Calculations on the (100) surface plane of orthorhombic MgCd2SSe2 (Imm2) (film 12.6 angstroms in thickness) with vdW-DF yield an electron affinity of 4.05 eV.

Calculations on As-site Ge (site 2 of 2) in a sheet of arsenic(III) oxide (As2O3) (site fraction 1/8) with r2SCAN+D3(BJ) (remark: doubtful) yield an electron affinity of 4.57 eV.

Calculations on a two-dimensional crystal of CdCl2-type cadmium bromide (thickness 1 layer) with PBEsol+D3 yield an electron affinity of 3.99 eV.

With DFT-LDA, we obtain for the (100) surface plane of tetragonal K2NaNbSe4 (I-42m) (film 4.0 angstroms in thickness) an electron affinity of 3.98 eV.

Calculations on the (100) surface plane of orthorhombic K2TiF5 (Immm) (film 6.0 angstroms in thickness) with r2SCAN meta-GGA yield an electron affinity of 1.93 eV.

With r2SCAN meta-GGA, we obtain for the (100) surface plane of orthorhombic hafnia (HfO2) (Pmn2_1) (film 5.1 angstroms in thickness) an electron affinity of 2.16 eV. Experimentally, HfO2 (phase not stated) has an electron affinity of 2.5 eV.

With HSE06 hybrid DFT, we obtain for the (010) surface plane of monoclinic Ba2CN2I2 (C2/m) (film 9.5 angstroms in thickness) an electron affinity of 1.49 eV.

With DFT (PBEsol), we obtain for the (100) surface plane of orthorhombic Sr3AsSb (Pmmn) (film 7.1 angstroms in thickness) an electron affinity of 3.67 eV.

Calculations on the (110) surface plane of monoclinic Ba3In2Ge4 (C2/m) (film 8.4 angstroms in thickness) with HSE06 hybrid DFT yield an electron affinity of 2.59 eV.

With HSE06 hybrid DFT, we obtain for the (100) surface of Cs2TiBr5I (I4mm) (3.8 Å film) an electron affinity of 4.04 eV.

Calculations on the (001) surface plane of monoclinic cadmium diarsenide (CdAs2) (P2_1/c) (film 12.3 angstroms in thickness) with HSEsol yield an electron affinity of 4.74 eV.

Calculations on a two-dimensional crystal of monoclinic AsSBr (P2_1/m) (3 monolayers) with HSE06+D3 yield an electron affinity of 4.62 eV.